Within r²SCAN, Ga4In3AgSr2 [P-4m2, #115] is found to have a cell volume per atom of 24.0 Å3/atom.
C12H8Ag3N3O7 [P-1] was studied in r2SCAN+rVV10, where its cell volume per atom equals 10.8 Å3/atom.
AlFeU [Amm2, #38] was studied in r²SCAN, where its cell volume per atom equals 17.4 Å3/atom.
Within r²SCAN, La3Zn4Ga4 [Immm] is found to have a cell volume per atom of 21.8 Å3/atom.